YZrSe3 in P-1, neutral vacant Zr site, 30-atom simulation cell, with respect to the elemental phases by HSE06 (remark: doubtful: it includes the strain energy of another functional's geometry) => formation energy E_f 1.34 eV
SmCuO2 in R-3m, (11-20) surface, 3.6 Å film by PBEsol+SOC => surface energy per unit area 0.76 J/m²
Ta2NbO6(100) surface in P4_2/mnm, 9.9 Å thick film by LDA (remark: doubtful: it includes the strain energy of another functional's geometry) => surface energy per unit area 1.62 J/m²
ordered Ta5Ge2.5Si0.5 in F222, neutral vacant Ge site (10-fold site), periodic cell with 32 atoms by r2SCAN => electronic density of states near the Fermi level (within about 0.4 eV) 0.324 states/eV per atom
Hf3Nb6Al5Hg in Pmc21, far pair by r2SCAN => shortest Hg–Hg distance 4.016 Å
CaY2ZrO6 in R3, Ti substituting for Y (site 2 of 2), 1 in 8 by r2SCAN => substitution energy 2.67 eV
Hf2Ta4C5 in C2/m, B-on-C substitution (next to 6 Hf), 1/15 substitution by PBEsol => electronic density of states near the Fermi level (within about 0.4 eV) 0.363 states/eV per atom
Sr2Ga3 in C2/c, Ge-on-Ga substitution (site 3 of 3), 1/18 substitution by PBEsol => substitution energy -0.57 eV
ScHfIr2 in I4/mmm, (100) surface, 8.8 Å film by PET-OMAD-S (machine-learned potential) => surface energy per unit area 1.86 J/m²
1T-Li2NiO2 by LDA (VWN) => net spin moment 0.40 μB/atom
W2Mo3AlN6 in P3m1, neutral vacant W site (site 2 of 2), 48-atom simulation cell, with respect to the elemental phases by PET-MAD-S 1.6 (machine-learned potential) => formation energy E_f 1.01 eV
Ba4Rh2AuZn in P-6m2 by HSE06 => computed band gap 0.00 eV
GaPbIO6(11-20) surface in P312, 5.2 Å thick film by HSE06 => computed band gap 3.94 eV
Pd6NiCu in P4/mmm by PBEsol => electronic density of states near the Fermi level (within about 0.4 eV) 1.389 states/eV per atom, DOS spin polarization near EF -24.11 %, maximum spin magnetic moment on a single atom 0.753 μB
Mg8ScPt6 in R-3 by PET-OMAD-S (machine-learned potential) => ΔEf -0.73 eV/atom
RuPt8 in I4/mmm by HSE06 (remark: doubtful: it includes the strain energy of another functional's geometry) => ΔEf 0.02 eV/atom
TlGeVCl6 in P312 by r2SCANh (remark: doubtful) => computed maximum gap around the Fermi energy 1.372 eV
LaRu2GeN in Cmcm, (100) surface, 3.9 Å film by rev-vdW-DF2 => electronic density of states near the Fermi level (within about 0.2 eV) 0.663 states/eV per atom
Ba2Pt2Al3 in C2/m by v2-sregTM => electronic density of states near the Fermi level (within about 0.4 eV) 0.571 states/eV per atom
Zr3Zn3N in Fd-3m, P-on-N substitution, 1/4 substitution by SOGGA (remark: doubtful: the average over energy may be far from the value at the Fermi level itself, and can even change the other way) => electronic density of states near the Fermi level (within about 0.4 eV) 0.620 states/eV per atom
rutile-type MoO2(110) surface, 13.9 Å thick film by PET-MAD-S 1.6 (machine-learned potential) => surface energy per unit area 1.41 J/m²
Na2TiO3, (001)-oriented film, around 8 angstroms thick, outermost sodium swapped out for lithium by MGGAC => valence band maximum below the vacuum level 6.75 eV
Co6Cu in C2/m by MACE-MPA-0 (machine-learned potential) (remark: without LO-TO splitting) => highest optical phonon frequency at Γ 253 cm-1
V6RhSi in Pm-3, Sn-on-Si substitution, 1/4 substitution by r2SCAN+SOC => electronic density of states near the Fermi level (within about 0.4 eV) 1.044 states/eV per atom
SnGeSiO6(11-20) surface in P312, 7.2 Å thick film by HSE06 (remark: doubtful: the cells may differ in a second way, such as a distortion that only some of them made, so their differences needn't come from the stated change) => valence band maximum below the vacuum level 8.81 eV
Y2Sc8AlGaN12 in Cm by PBEsol (remark: doubtful: it relaxed to a cell whose proportions differ from the given one's by over 8%) => B0 206 GPa
La5NO2S4 in P-1, Si-on-N substitution, 1/4 substitution by r2SCAN+D3(BJ)-ATM => total magnetic moment per cell 1 μB, maximum spin magnetic moment on a single atom 0.388 μB
HfSnGe2O8(010) surface in Imm2, 9.9 Å thick film by r2SCAN+D3(BJ) => valence band maximum below the vacuum level 7.35 eV
YRuCo2Ga4(10-10) surface in R-3m, 3.5 Å thick film by PBEsol => surface energy per unit area 1.79 J/m²
MnAsS4 in C2/m by rVV10 => ΔEf -0.42 eV/atom
ZrS in P4/nmm, Br substituting for S, 1 in 16 by optB86b-vdW => electronic density of states near the Fermi level (within about 0.4 eV) 0.598 states/eV per atom
MnB2GeO6 in R-3, Si substituting for B, 1 in 8 by B3LYP (remark: doubtful) => computed maximum gap around the Fermi energy 1.848 eV